Task: estimate the r²SCAN result for Hf2Ca3Ge [#11].
Answer: density of states at the Fermi level 0.40 per eV per atom

Task: estimate the r²SCAN result for Ti2Nb3C [P-1].
Answer: density of states at the Fermi level 0.95 per eV per atom

Q: What does r²SCAN+rVV10 give for La3As4 [#11]?
A: The density of states at the Fermi level is 0.262 per eV per atom.

Q: What does r²SCAN give for SnSi6 [#164]?
A: The density of states at the Fermi level is 0.09 per eV per atom.

Task: estimate the r²SCAN+rVV10 result for GaRuYSb3 [#139].
Answer: density of states at the Fermi level 0.27 per eV per atom

Task: estimate the r²SCAN+rVV10 result for Bi5Sn3Tb [#129].
Answer: density of states at the Fermi level 0.32 per eV per atom

Task: estimate the r²SCAN result for Ru2AuYO6 [#8].
Answer: density of states at the Fermi level 0.16 per eV per atom

Task: estimate the r²SCAN+rVV10 result for Nb2Cu3N3S [#1].
Answer: density of states at the Fermi level 0.31 per eV per atom

Task: estimate the r²SCAN result for AuHfO3 [Pmmm].
Answer: density of states at the Fermi level 0.188 per eV per atom

Q: What does r²SCAN give for RhBa3Se5 [#14]?
A: The density of states at the Fermi level is 0.15 per eV per atom.

Q: What does r²SCAN give for Ni2NbTi [#6] (ISPIN = 1)?
A: The density of states at the Fermi level is 0.851 per eV per atom.

Q: What does r²SCAN+U give for PtNiDyO4 [#2]?
A: The density of states at the Fermi level is 0.06 per eV per atom.

Q: What does r²SCAN give for Y2CoVN4 [P21/c]?
A: The density of states at the Fermi level is 0.06 per eV per atom.

Q: What does r²SCAN give for RuHfZnO6 [#113]?
A: The density of states at the Fermi level is 0.177 per eV per atom.

Task: estimate the r²SCAN result for CaC2As2 [#6].
Answer: density of states at the Fermi level 0.09 per eV per atom